Computed values

At the RPBE level, S GB diffusion in fcc Rh (along the Σ3(111)[1-10] STGB) (remark: the same calculation in r2SCAN missed its lab check) shows a segregation energy from its most stable site in bulk Rh (negative if bound) of -0.08 eV.